DFT results

- Y2PdCuAl4 in Amm2: DFT-r2SCAN reflectance at 450 nm 54 %, reflectance at 550 nm 56 %, reflectance at 633 nm 55 %, reflectance at 650 nm 56 %